Relaxed structures from a DFT study of interstitial F at the Si core of the basal 90° Shockley partial in SiC (P63mc)

They can include metastable forms and reference structures, such as a clean host or a free molecule. Learned potentials proposed many of the starting structures, and made any amorphous part.

The defect in the dipole's cell (C448FSi448, charge -1), relaxed in r2SCAN:
897
Lattice="19.5527 -20.1928 -1.5565 17.7566 20.1928 1.5522 0 0 12.3107" pbc="T T T"
Si 8.973 -2.388 -0.184
C 8.889 -5.507 -0.063
C 17.598 -17.963 -0.009
Si 19.38 -17.34 -0.006
C 19.463 -15.446 -0.008
Si 15.946 -14.794 -0.011
Si 21.248 -14.821 -0.01
C 15.974 -12.903 -0.01
C 21.287 -12.917 -0.012
Si 14.207 -12.277 -0.012
Si 19.514 -12.286 -0.011
Si 24.854 -12.304 -0.019
C 14.205 -10.402 -0.012
C 19.522 -10.393 -0.011
C 24.867 -10.392 -0.014
Si 12.428 -9.795 -0.015
Si 17.742 -9.765 -0.011
Si 28.434 -9.752 -0.017
Si 23.085 -9.749 -0.012
C 12.41 -7.919 -0.02
C 17.72 -7.872 -0.01
C 23.078 -7.838 -0.009
C 28.445 -7.825 -0.011
Si 8.883 -7.357 -0.036
Si 14.169 -7.286 -0.012
Si 19.489 -7.239 -0.009
Si 24.861 -7.187 -0.009
Si 30.239 -7.198 -0.018
C 14.127 -5.407 -0.008
C 19.433 -5.349 -0.006
C 24.833 -5.275 -0.004
C 30.272 -5.287 -0.021
Si 10.643 -4.89 -0.019
Si 5.411 -4.814 -0.021
Si 15.871 -4.749 -0.005
Si 21.198 -4.702 -0.008
Si 32.099 -4.695 -0.01
Si 26.631 -4.599 0.018
C 10.651 -3.058 -0.008
C 5.495 -2.928 -0.018
C 15.767 -2.858 0.002
C 21.074 -2.807 -0.01
C 32.205 -2.806 -0.013
Si 13.983 -2.255 0.004
Si 3.795 -2.238 0.012
Si 19.255 -2.196 -0.005
Si 24.651 -2.106 0.008
Si 30.434 -2.097 -0.014
C 13.775 -0.367 0.028
C 19.029 -0.312 -0.005
C 36.032 -0.304 -0.002
C 26.577 -2.677 0.062
C 4.062 -0.345 0.073
Si 5.935 0.244 0.124
Si 11.984 0.229 0.071
Si 9.403 0.205 1.202
C 8.073 -3.03 1.364
C 8.965 2.097 1.414
C 20.243 -17.978 1.538
C 22.125 -15.463 1.531
C 16.814 -15.43 1.529
Si 18.589 -14.807 1.529
Si 23.922 -14.847 1.523
C 13.326 -12.885 1.526
C 18.626 -12.91 1.528
C 23.956 -12.934 1.522
Si 16.858 -12.282 1.527
Si 22.18 -12.291 1.526
C 11.548 -10.415 1.524
C 16.861 -10.397 1.527
C 22.192 -10.39 1.527
C 27.541 -10.403 1.522
Si 9.772 -9.813 1.52
Si 15.084 -9.778 1.527
Si 20.409 -9.759 1.529
Si 25.762 -9.745 1.525
C 9.764 -7.947 1.509
C 15.062 -7.894 1.526
C 20.391 -7.858 1.53
C 25.764 -7.823 1.529
Si 11.528 -7.329 1.525
Si 16.823 -7.257 1.529
Si 22.168 -7.219 1.53
Si 27.553 -7.174 1.531
C 6.258 -5.459 1.516
C 11.507 -5.467 1.529
C 16.769 -5.371 1.533
C 22.117 -5.323 1.532
C 27.564 -5.257 1.539
Si 8.03 -4.88 1.457
Si 13.239 -4.789 1.53
Si 18.523 -4.725 1.533
Si 23.894 -4.664 1.531
Si 29.398 -4.645 1.532
C 2.897 -2.872 1.543
C 13.164 -2.898 1.542
C 18.403 -2.831 1.536
C 23.765 -2.768 1.532
C 29.485 -2.759 1.533
Si 6.375 -2.359 1.527
Si 11.393 -2.312 1.526
Si 16.602 -2.216 1.543
Si 21.924 -2.167 1.533
Si 33.142 -2.171 1.533
C 21.647 -0.285 1.53
C 33.422 -0.283 1.529
Si 19.858 0.33 1.538
Si 35.196 0.335 1.54
Si 30.052 0.393 1.509
Si 24.761 0.487 1.527
C 19.705 2.223 1.542
C 24.916 2.307 1.55
C 30.113 2.298 1.544
Si 5.185 2.799 1.545
Si 10.748 2.76 1.516
Si 16.143 2.823 1.546
Si 21.449 2.869 1.54
Si 31.878 2.896 1.538
C 5.252 4.701 1.536
C 10.685 4.662 1.531
C 16.06 4.714 1.542
C 21.385 4.751 1.542
C 31.933 4.784 1.541
Si 7.057 5.313 1.509
Si 12.466 5.319 1.539
Si 17.831 5.357 1.542
Si 23.141 5.396 1.545
Si 28.419 5.444 1.543
C 7.079 7.235 1.527
C 12.442 7.229 1.541
C 17.794 7.251 1.542
C 23.114 7.276 1.543
C 28.419 7.314 1.542
Si 10.654 7.86 1.538
Si 16.01 7.871 1.542
Si 21.339 7.884 1.542
Si 26.648 7.908 1.543
C 10.658 9.776 1.541
C 16.007 9.765 1.544
C 21.328 9.762 1.541
C 26.642 9.771 1.535
Si 14.23 10.404 1.544
Si 19.558 10.395 1.543
Si 24.867 10.378 1.537
C 24.866 12.247 1.534
C 14.255 12.308 1.547
C 19.574 12.285 1.544
Si 16.043 12.93 1.547
Si 21.349 12.896 1.542
C 21.393 14.779 1.543
Si 27.703 -2.041 1.569
C 11.151 -0.421 1.593
F 26.1 -0.363 1.555
C 1.358 -0.316 1.555
C 16.375 -0.33 1.559
C 28.299 -0.2 1.646
Si 3.159 0.303 1.57
Si 14.558 0.285 1.584
C 3.36 2.196 1.553
C 14.372 2.179 1.55
Si 26.676 2.926 1.569
C 26.656 4.807 1.561
C 16.104 14.821 1.55
Si 17.898 15.449 1.55
C 18.018 17.344 1.557
Si 16.27 17.994 1.555
C 6.748 -0.523 1.76
C 8.278 -0.528 2.473
Si 8.809 -2.359 2.906
Si 8.882 -7.345 3.044
C 8.878 -5.483 3.02
Si 10.617 -4.834 3.049
C 30.867 -0.243 3.048
Si 7.941 2.722 2.973
C 7.954 4.645 3.027
C 17.586 -17.963 3.071
Si 19.373 -17.34 3.073
C 19.458 -15.446 3.069
Si 15.951 -14.785 3.068
Si 21.244 -14.82 3.068
C 15.978 -12.898 3.067
C 21.285 -12.917 3.065
Si 14.207 -12.282 3.067
Si 19.512 -12.287 3.067
Si 24.856 -12.306 3.058
C 14.206 -10.407 3.066
C 19.521 -10.394 3.067
C 24.868 -10.393 3.063
Si 12.431 -9.8 3.062
Si 17.741 -9.767 3.067
Si 23.086 -9.75 3.066
Si 28.434 -9.751 3.063
C 12.417 -7.93 3.058
C 17.718 -7.873 3.068
C 23.077 -7.839 3.068
C 28.444 -7.824 3.071
Si 14.171 -7.287 3.063
Si 19.488 -7.24 3.069
Si 24.861 -7.188 3.067
Si 30.238 -7.198 3.076
C 14.13 -5.408 3.065
C 19.431 -5.35 3.072
C 24.832 -5.278 3.068
C 30.27 -5.286 3.086
Si 5.412 -4.82 3.065
Si 15.87 -4.747 3.072
Si 21.196 -4.704 3.071
Si 32.097 -4.692 3.076
Si 26.627 -4.598 3.064
C 5.5 -2.942 3.074
C 10.574 -2.939 3.056
C 15.764 -2.853 3.079
C 21.068 -2.811 3.073
C 32.201 -2.801 3.082
C 26.569 -2.671 3.053
Si 3.79 -2.248 3.082
Si 13.974 -2.248 3.086
Si 19.251 -2.196 3.077
Si 24.641 -2.114 3.06
Si 30.43 -2.1 3.072
C 13.689 -0.366 3.141
C 3.979 -0.349 3.113
C 19.019 -0.312 3.077
C 36.031 -0.302 3.09
C 24.183 -0.244 3.099
Si 5.769 0.241 3.148
Si 0.521 0.321 3.102
Si 17.226 0.312 3.088
Si 22.424 0.358 3.105
Si 32.601 0.361 3.069
C 6.071 2.133 3.069
C 11.656 2.121 3.087
C 17.055 2.206 3.083
C 22.324 2.252 3.086
C 32.727 2.258 3.08
C 27.54 2.364 3.124
Si 2.494 2.833 3.095
Si 13.445 2.784 3.09
Si 18.809 2.845 3.081
Si 24.061 2.913 3.102
Si 34.496 2.871 3.08
Si 29.29 2.987 3.08
C 13.372 4.683 3.081
C 18.731 4.732 3.08
C 24.023 4.784 3.088
C 29.302 4.845 3.077
Si 9.757 5.284 3.065
Si 15.152 5.337 3.082
Si 20.492 5.374 3.08
Si 25.783 5.425 3.09
Si 31.072 5.43 3.078
C 9.758 7.212 3.075
C 15.119 7.24 3.082
C 20.458 7.262 3.08
C 25.766 7.298 3.082
Si 7.978 7.87 3.069
Si 13.331 7.864 3.082
Si 18.68 7.879 3.081
Si 23.993 7.896 3.08
Si 29.307 7.91 3.079
C 13.332 9.769 3.083
C 18.671 9.765 3.081
C 23.983 9.764 3.077
Si 11.554 10.425 3.081
Si 16.898 10.4 3.083
Si 22.211 10.387 3.079
C 11.572 12.346 3.085
C 16.921 12.296 3.085
C 22.218 12.267 3.08
Si 18.702 12.917 3.084
Si 23.991 12.865 3.073
Si 13.371 12.952 3.086
C 13.423 14.846 3.09
C 18.759 14.806 3.088
Si 20.543 15.426 3.085
Si 15.232 15.466 3.09
C 15.351 17.361 3.094
Si 18.92 17.979 3.097
Si 11.814 0.22 3.188
Si 27.908 0.548 3.371
Si 8.339 0.214 4.294
C 8.059 -3.009 4.496
Si 29.977 0.534 4.483
C 8.795 2.083 4.504
C 20.238 -17.977 4.611
Si 22.042 -17.358 4.613
C 22.123 -15.462 4.605
C 16.808 -15.435 4.608
Si 18.585 -14.81 4.609
Si 23.921 -14.846 4.598
C 13.322 -12.893 4.606
C 18.625 -12.912 4.607
C 23.955 -12.934 4.597
Si 16.856 -12.284 4.607
Si 22.18 -12.292 4.603
C 11.549 -10.414 4.601
C 16.86 -10.398 4.607
C 22.192 -10.391 4.605
C 27.539 -10.404 4.599
Si 9.772 -9.814 4.595
Si 15.083 -9.778 4.605
Si 20.409 -9.759 4.606
Si 25.761 -9.746 4.602
C 9.765 -7.949 4.582
C 15.06 -7.893 4.604
C 20.391 -7.859 4.608
C 25.762 -7.823 4.607
Si 11.527 -7.327 4.588
Si 16.822 -7.257 4.607
Si 22.168 -7.22 4.608
Si 27.547 -7.167 4.609
C 6.259 -5.465 4.597
C 11.506 -5.461 4.582
C 16.768 -5.371 4.61
C 22.119 -5.324 4.61
C 27.537 -5.235 4.617
Si 8.022 -4.871 4.556
Si 13.245 -4.8 4.604
Si 18.522 -4.726 4.612
Si 23.899 -4.668 4.61
Si 29.343 -4.591 4.607
C 2.9 -2.866 4.623
C 13.178 -2.919 4.614
C 18.401 -2.833 4.616
C 23.786 -2.773 4.612
C 29.342 -2.619 4.605
Si 11.412 -2.365 4.627
Si 6.379 -2.3 4.609
Si 16.602 -2.216 4.619
Si 21.926 -2.172 4.615
Si 33.14 -2.17 4.615
Si 27.367 -2.049 4.645
C 1.374 -0.317 4.649
C 16.388 -0.33 4.627
C 21.607 -0.298 4.624
C 33.389 -0.281 4.626
Si 14.583 0.287 4.642
Si 19.839 0.328 4.624
Si 35.177 0.337 4.628
Si 25.062 0.388 4.6
C 3.375 2.19 4.638
C 14.387 2.181 4.624
C 19.697 2.223 4.621
C 24.948 2.285 4.625
C 30.146 2.389 4.62
Si 10.679 2.687 4.599
Si 5.205 2.785 4.629
Si 16.15 2.826 4.623
Si 21.441 2.871 4.622
Si 31.896 2.931 4.62
Si 26.672 2.961 4.648
C 10.652 4.622 4.611
C 5.259 4.691 4.617
C 16.065 4.716 4.62
C 21.381 4.754 4.62
C 26.659 4.826 4.634
C 31.943 4.807 4.618
Si 7.064 5.299 4.589
Si 12.449 5.299 4.617
Si 17.833 5.358 4.62
Si 23.135 5.408 4.619
Si 28.426 5.437 4.625
C 7.081 7.227 4.604
C 12.434 7.218 4.618
C 17.796 7.252 4.62
C 23.111 7.284 4.617
C 28.424 7.309 4.62
Si 10.652 7.86 4.615
Si 16.011 7.872 4.62
Si 21.337 7.887 4.619
Si 26.649 7.906 4.618
C 10.658 9.777 4.619
C 16.007 9.766 4.621
C 21.326 9.765 4.618
C 26.642 9.769 4.611
Si 14.23 10.407 4.622
Si 19.557 10.395 4.62
Si 24.868 10.379 4.614
C 14.255 12.311 4.625
C 19.573 12.285 4.623
C 24.867 12.251 4.61
Si 16.043 12.931 4.625
Si 21.348 12.896 4.62
C 16.103 14.823 4.628
C 21.392 14.777 4.622
Si 17.898 15.451 4.628
C 18.018 17.347 4.636
Si 16.268 17.996 4.636
C 6.597 -0.403 4.689
C 26.853 -0.22 4.715
Si 3.188 0.299 4.671
C 11.02 -0.535 4.837
C 9.48 -0.555 5.514
Si 8.973 -2.388 5.971
C 17.585 -17.965 6.146
Si 19.373 -17.343 6.15
C 19.459 -15.448 6.147
Si 15.938 -14.8 6.147
Si 21.245 -14.822 6.145
C 15.971 -12.907 6.145
C 21.286 -12.919 6.143
Si 14.204 -12.281 6.144
Si 19.512 -12.288 6.145
Si 24.854 -12.304 6.136
C 14.204 -10.405 6.142
C 19.521 -10.395 6.145
C 24.866 -10.393 6.141
Si 12.428 -9.795 6.14
Si 17.741 -9.767 6.145
Si 23.084 -9.751 6.144
Si 28.433 -9.753 6.138
C 12.41 -7.919 6.135
C 17.718 -7.873 6.146
C 23.075 -7.841 6.146
C 28.444 -7.825 6.143
Si 8.883 -7.358 6.119
Si 14.169 -7.286 6.143
Si 19.487 -7.241 6.147
Si 24.859 -7.192 6.147
Si 30.237 -7.197 6.138
C 8.89 -5.507 6.092
C 14.127 -5.407 6.147
C 19.43 -5.351 6.15
C 30.264 -5.282 6.134
Si 10.643 -4.89 6.136
Si 5.411 -4.814 6.134
Si 32.086 -4.684 6.145
C 10.651 -3.058 6.147
C 5.496 -2.928 6.137
C 32.172 -2.782 6.143
Si 30.381 -2.097 6.133
C 24.206 -0.261 6.118
C 30.661 -0.212 6.1
Si 22.461 0.35 6.142
Si 32.503 0.369 6.137
C 11.682 2.122 6.143
C 22.33 2.248 6.15
Si 7.952 2.726 6.091
Si 24.056 2.932 6.148
C 7.958 4.648 6.126
Si 9.758 5.287 6.145
Si 7.978 7.87 6.146
C 24.827 -5.284 6.153
Si 15.87 -4.75 6.15
Si 21.196 -4.707 6.15
Si 26.619 -4.609 6.176
C 15.767 -2.858 6.158
C 21.068 -2.814 6.154
C 26.554 -2.679 6.224
Si 13.983 -2.255 6.16
Si 3.796 -2.238 6.168
Si 19.25 -2.198 6.157
Si 24.631 -2.113 6.169
C 13.774 -0.366 6.184
C 4.064 -0.346 6.229
C 19.015 -0.314 6.17
C 36.023 -0.303 6.162
Si 11.984 0.229 6.227
Si 0.508 0.323 6.175
Si 17.215 0.311 6.175
C 6.102 2.142 6.185
C 17.052 2.205 6.166
C 32.705 2.256 6.16
C 27.505 2.357 6.203
Si 13.457 2.796 6.154
Si 18.81 2.844 6.163
Si 29.267 2.937 6.172
Si 34.484 2.865 6.163
C 13.377 4.69 6.156
C 18.731 4.731 6.16
C 24.021 4.802 6.15
C 29.292 4.815 6.165
Si 15.154 5.341 6.157
Si 20.493 5.374 6.16
Si 25.78 5.441 6.164
Si 31.062 5.417 6.16
C 9.758 7.215 6.152
C 15.121 7.242 6.158
C 20.459 7.263 6.159
C 25.765 7.309 6.157
Si 13.332 7.863 6.156
Si 18.68 7.879 6.159
Si 23.992 7.899 6.157
Si 29.309 7.913 6.157
C 13.333 9.767 6.158
C 18.671 9.765 6.16
C 23.982 9.767 6.154
Si 11.556 10.42 6.159
Si 16.898 10.4 6.161
Si 22.211 10.388 6.157
C 11.577 12.335 6.163
C 16.921 12.297 6.163
C 22.218 12.268 6.157
Si 18.702 12.918 6.162
Si 23.992 12.862 6.152
Si 13.372 12.952 6.165
C 13.425 14.849 6.17
C 18.759 14.808 6.166
Si 20.543 15.429 6.164
Si 15.231 15.468 6.168
C 15.348 17.364 6.174
Si 18.922 17.98 6.179
Si 5.936 0.244 6.279
Si 27.151 0.537 6.455
Si 9.403 0.204 7.358
C 8.074 -3.03 7.519
Si 8.03 -4.88 7.613
Si 25.075 0.533 7.563
C 8.965 2.096 7.569
C 20.242 -17.979 7.69
C 22.124 -15.463 7.685
C 16.809 -15.435 7.684
Si 18.585 -14.81 7.684
Si 23.922 -14.847 7.678
C 13.325 -12.887 7.683
C 18.625 -12.912 7.683
C 23.956 -12.935 7.677
Si 16.856 -12.284 7.683
Si 22.18 -12.292 7.681
C 11.549 -10.413 7.679
C 16.86 -10.399 7.682
C 22.192 -10.391 7.683
C 27.54 -10.403 7.677
Si 9.772 -9.813 7.676
Si 15.083 -9.779 7.681
Si 20.408 -9.76 7.684
Si 25.761 -9.748 7.68
C 9.764 -7.947 7.665
C 15.061 -7.895 7.681
C 20.39 -7.86 7.685
C 25.763 -7.827 7.685
Si 11.528 -7.329 7.68
Si 16.822 -7.258 7.685
Si 22.167 -7.223 7.686
Si 27.551 -7.178 7.686
C 6.258 -5.459 7.671
C 11.507 -5.467 7.684
C 16.768 -5.372 7.688
C 22.115 -5.329 7.688
C 27.558 -5.262 7.694
Si 13.239 -4.789 7.685
Si 18.521 -4.727 7.689
Si 23.891 -4.671 7.69
Si 29.389 -4.645 7.689
C 2.897 -2.872 7.698
C 13.163 -2.898 7.698
C 18.4 -2.835 7.695
C 23.766 -2.778 7.694
C 29.456 -2.753 7.693
Si 6.375 -2.359 7.682
Si 11.393 -2.312 7.682
Si 16.6 -2.217 7.7
Si 21.929 -2.173 7.693
Si 33.119 -2.169 7.691
Si 27.657 -2.086 7.732
C 11.15 -0.422 7.748
C 1.359 -0.317 7.709
C 16.37 -0.332 7.72
C 21.667 -0.292 7.695
C 33.356 -0.278 7.677
Si 3.16 0.303 7.725
Si 14.556 0.285 7.742
Si 19.872 0.329 7.701
Si 35.161 0.336 7.691
Si 29.926 0.388 7.714
C 3.36 2.196 7.708
C 14.371 2.179 7.707
C 19.712 2.222 7.698
C 30.081 2.282 7.712
C 24.899 2.386 7.695
Si 5.185 2.799 7.7
Si 10.748 2.759 7.671
Si 16.142 2.824 7.703
Si 21.459 2.865 7.695
Si 31.855 2.886 7.706
Si 26.648 3.005 7.73
C 5.252 4.7 7.691
C 10.685 4.662 7.686
C 16.06 4.714 7.699
C 21.388 4.75 7.698
C 31.922 4.776 7.699
C 26.657 4.859 7.708
Si 7.057 5.312 7.664
Si 12.465 5.319 7.695
Si 17.831 5.357 7.698
Si 23.143 5.402 7.7
Si 28.426 5.451 7.701
C 7.079 7.234 7.682
C 12.442 7.229 7.696
C 17.794 7.252 7.698
C 23.115 7.282 7.697
C 28.424 7.32 7.695
Si 10.653 7.86 7.693
Si 16.01 7.872 7.698
Si 21.34 7.886 7.697
Si 26.65 7.911 7.696
C 10.658 9.777 7.697
C 16.006 9.765 7.699
C 21.328 9.764 7.696
C 26.643 9.774 7.689
Si 14.229 10.405 7.699
Si 19.558 10.396 7.698
Si 24.867 10.378 7.693
C 24.866 12.247 7.689
C 14.254 12.31 7.703
C 19.574 12.286 7.7
Si 16.043 12.931 7.703
Si 21.349 12.897 7.697
C 16.102 14.824 7.707
C 21.393 14.779 7.699
Si 17.897 15.45 7.706
C 18.014 17.346 7.714
Si 16.264 17.996 7.713
C 28.144 -0.244 7.791
C 6.749 -0.523 7.915
C 8.278 -0.528 8.629
Si 8.809 -2.359 9.062
Si 7.941 2.722 9.128
C 17.59 -17.964 9.222
Si 19.374 -17.341 9.226
C 19.459 -15.446 9.223
Si 15.949 -14.787 9.224
Si 21.244 -14.82 9.222
C 15.978 -12.898 9.223
C 21.285 -12.917 9.221
Si 14.208 -12.28 9.222
Si 19.512 -12.287 9.222
Si 24.856 -12.306 9.214
C 14.207 -10.405 9.221
C 19.521 -10.394 9.223
C 24.868 -10.394 9.219
Si 12.431 -9.8 9.219
Si 17.741 -9.767 9.222
Si 23.085 -9.752 9.221
Si 28.434 -9.752 9.218
C 12.416 -7.93 9.214
C 17.718 -7.874 9.223
C 23.077 -7.841 9.224
C 28.444 -7.826 9.226
Si 8.882 -7.345 9.2
Si 14.171 -7.287 9.218
Si 19.487 -7.241 9.225
Si 24.86 -7.192 9.224
Si 30.237 -7.197 9.231
C 8.878 -5.483 9.175
C 14.129 -5.409 9.22
C 19.431 -5.352 9.228
C 24.831 -5.284 9.224
C 30.267 -5.284 9.24
Si 5.412 -4.82 9.22
Si 10.617 -4.835 9.205
Si 15.87 -4.748 9.227
Si 21.196 -4.706 9.227
Si 32.094 -4.693 9.232
Si 26.625 -4.612 9.222
C 5.501 -2.942 9.229
C 10.574 -2.939 9.212
C 15.762 -2.855 9.236
C 21.07 -2.815 9.229
C 32.192 -2.803 9.24
C 26.569 -2.685 9.211
Si 3.79 -2.248 9.237
Si 13.973 -2.249 9.242
Si 19.253 -2.199 9.232
Si 24.677 -2.107 9.2
Si 30.418 -2.094 9.241
C 19.024 -0.315 9.231
C 36.023 -0.303 9.23
C 24.385 -0.229 9.17
C 30.783 -0.246 9.239
Si 0.516 0.321 9.249
Si 17.23 0.311 9.243
Si 22.542 0.36 9.206
Si 32.536 0.353 9.238
C 6.072 2.133 9.224
C 11.656 2.121 9.242
C 17.059 2.206 9.238
C 22.344 2.249 9.236
C 32.713 2.25 9.238
Si 2.492 2.832 9.249
Si 13.445 2.784 9.246
Si 18.814 2.845 9.235
Si 24.067 2.929 9.247
Si 34.485 2.864 9.237
C 7.954 4.645 9.182
C 13.372 4.683 9.236
C 18.734 4.732 9.236
C 24.025 4.802 9.248
C 29.298 4.842 9.234
Si 9.757 5.283 9.22
Si 15.151 5.338 9.238
Si 20.496 5.374 9.235
Si 25.781 5.447 9.248
Si 31.066 5.426 9.239
C 9.758 7.212 9.23
C 15.119 7.241 9.237
C 20.46 7.262 9.236
C 25.765 7.314 9.238
Si 7.978 7.869 9.225
Si 13.331 7.864 9.237
Si 18.681 7.879 9.236
Si 23.992 7.9 9.237
Si 29.31 7.914 9.235
C 13.331 9.769 9.238
C 18.672 9.765 9.237
C 23.981 9.768 9.233
Si 11.553 10.425 9.236
Si 16.899 10.4 9.238
Si 22.211 10.388 9.235
C 11.571 12.347 9.24
C 16.922 12.297 9.24
C 22.217 12.269 9.235
Si 18.702 12.918 9.24
Si 23.991 12.865 9.228
Si 13.369 12.955 9.24
C 18.759 14.806 9.243
C 13.417 14.852 9.241
Si 20.543 15.426 9.24
Si 15.226 15.47 9.244
C 15.336 17.368 9.247
C 13.686 -0.366 9.298
C 3.98 -0.35 9.267
Si 5.769 0.241 9.302
Si 11.812 0.22 9.344
C 27.5 2.411 9.262
Si 29.269 2.969 9.252
Si 18.92 17.98 9.252
Si 27.845 0.582 9.461
Si 8.339 0.214 10.45
C 9.765 -7.949 10.738
Si 11.527 -7.327 10.744
C 11.505 -5.461 10.738
Si 8.021 -4.871 10.711
C 8.059 -3.009 10.652
C 21.663 -0.294 10.731
C 8.795 2.083 10.659
Si 7.064 5.299 10.744
C 20.242 -17.977 10.764
C 22.124 -15.461 10.76
C 16.814 -15.433 10.763
Si 18.588 -14.809 10.763
Si 23.922 -14.845 10.753
C 13.325 -12.885 10.762
C 18.626 -12.911 10.762
C 23.956 -12.934 10.753
Si 16.858 -12.282 10.762
Si 22.18 -12.291 10.758
C 11.549 -10.415 10.758
C 16.86 -10.397 10.762
C 22.192 -10.39 10.761
C 27.54 -10.404 10.754
Si 9.772 -9.814 10.752
Si 15.083 -9.777 10.76
Si 20.41 -9.758 10.761
Si 25.762 -9.746 10.758
C 15.061 -7.892 10.759
C 20.393 -7.857 10.763
C 25.763 -7.823 10.763
Si 16.822 -7.257 10.762
Si 22.171 -7.218 10.763
Si 27.549 -7.168 10.765
C 6.259 -5.465 10.752
C 16.768 -5.372 10.765
C 22.124 -5.32 10.765
C 27.541 -5.239 10.772
Si 13.245 -4.801 10.759
Si 18.522 -4.726 10.767
Si 23.905 -4.66 10.763
Si 29.348 -4.59 10.769
C 2.899 -2.866 10.777
C 13.177 -2.92 10.77
C 18.401 -2.834 10.77
C 23.804 -2.758 10.756
C 29.355 -2.619 10.773
Si 11.412 -2.365 10.782
Si 6.379 -2.3 10.765
Si 16.602 -2.217 10.774
Si 21.942 -2.171 10.759
Si 33.148 -2.175 10.767
Si 27.386 -2.048 10.797
C 6.596 -0.403 10.844
C 1.372 -0.317 10.798
C 16.388 -0.331 10.78
C 33.406 -0.288 10.758
Si 3.187 0.299 10.824
Si 14.583 0.287 10.796
Si 19.869 0.329 10.756
Si 35.182 0.335 10.769
Si 25.131 0.408 10.765
Si 29.864 0.541 10.789
C 3.374 2.19 10.791
C 14.388 2.181 10.779
C 19.708 2.222 10.772
C 24.952 2.295 10.777
C 30.14 2.4 10.781
Si 10.678 2.687 10.755
Si 5.205 2.785 10.784
Si 16.151 2.826 10.776
Si 21.452 2.868 10.769
Si 31.888 2.923 10.777
Si 26.663 2.99 10.799
C 10.652 4.622 10.766
C 5.259 4.691 10.771
C 16.065 4.716 10.775
C 21.386 4.752 10.774
C 26.658 4.848 10.787
C 31.944 4.805 10.777
Si 12.448 5.299 10.772
Si 17.834 5.358 10.774
Si 23.14 5.407 10.779
Si 28.428 5.446 10.78
C 7.081 7.227 10.76
C 12.434 7.218 10.773
C 17.796 7.252 10.775
C 23.113 7.284 10.777
C 28.425 7.317 10.774
Si 10.652 7.86 10.77
Si 16.011 7.872 10.775
Si 21.339 7.887 10.775
Si 26.65 7.907 10.777
C 10.658 9.776 10.773
C 16.007 9.766 10.776
C 21.327 9.764 10.774
C 26.642 9.77 10.769
Si 14.23 10.407 10.775
Si 19.557 10.395 10.776
Si 24.868 10.38 10.77
C 14.255 12.31 10.777
C 19.573 12.285 10.778
C 24.867 12.251 10.766
Si 16.043 12.931 10.778
Si 21.348 12.896 10.775
C 16.103 14.824 10.78
C 21.392 14.777 10.777
Si 17.897 15.451 10.782
C 18.016 17.348 10.788
Si 16.264 17.995 10.787
C 26.876 -0.221 10.851
C 11.019 -0.535 10.992
C 9.48 -0.555 11.67
Si 27.908 0.571 12.235
Si 7.952 2.726 12.247
C 30.834 -0.251 12.274
C 24.201 -0.237 12.257
Si 0.512 0.323 12.325
Si 17.222 0.312 12.321
Si 22.444 0.359 12.27
Si 32.577 0.352 12.293
C 6.102 2.142 12.34
C 11.683 2.122 12.298
C 17.055 2.205 12.318
C 22.331 2.252 12.308
C 32.726 2.252 12.311
C 27.515 2.396 12.333
Si 2.49 2.836 12.324
Si 13.457 2.796 12.309
Si 18.812 2.843 12.313
Si 24.069 2.915 12.3
Si 34.495 2.866 12.315
Si 29.281 2.966 12.317
C 7.958 4.648 12.281
C 13.377 4.69 12.311
C 18.732 4.73 12.313
C 24.026 4.787 12.316
C 29.3 4.841 12.324
Si 9.758 5.287 12.3
Si 15.155 5.341 12.312
Si 20.494 5.373 12.313
Si 25.785 5.428 12.329
Si 31.069 5.427 12.315
C 9.758 7.215 12.307
C 15.121 7.241 12.313
C 20.459 7.261 12.313
C 25.766 7.301 12.319
Si 7.978 7.87 12.302
Si 13.332 7.863 12.311
Si 18.68 7.878 12.314
Si 23.994 7.896 12.315
Si 29.308 7.912 12.314
C 13.334 9.766 12.313
C 18.671 9.764 12.315
C 23.982 9.765 12.31
Si 11.556 10.419 12.313
Si 16.898 10.4 12.315
Si 22.211 10.386 12.312
C 11.578 12.334 12.317
C 16.921 12.297 12.317
C 22.218 12.267 12.313
Si 13.373 12.949 12.318
Si 18.702 12.918 12.317
Si 23.992 12.862 12.307
C 13.428 14.842 12.321
C 18.759 14.807 12.32
Si 20.543 15.429 12.319
Si 15.233 15.465 12.322
C 15.355 17.36 12.326
Si 18.921 17.98 12.332
